r2SCAN+rVV10 gives a 3-atom Cu cluster on bare RuO2(110) (lowest form found, unreacted with the surface) (remark: this method missed its lab check; the slab's magnetism may be an artefact) an Eb = [n E_adatom/slab − E_cluster/slab − (n − 1) E_slab]/n of 0.61 eV and an E_(N−1) + E1 − EN (adsorbed clusters and isolated adatom) of 0.66 eV. HSE06+D3(BJ)//r2SCAN+rVV10 gives a cluster of 2 Sn atoms on the 2×1-reconstructed Si(100) surface with one H adsorbed on each dimer atom (lowest-lying isomer found, unreacted with the support) (remark: the same calculation in r2SCAN+rVV10 missed its lab check; the intact adatom is only metastable; rests on an intact structure that is metastable against reacting with the surface; the flat form isn't level) an Eb = [n E_adatom/slab − E_cluster/slab − (n − 1) E_slab]/n of 0.83 eV and an E_(N−1) + E1 − EN (adsorbed clusters and isolated adatom) of 1.66 eV.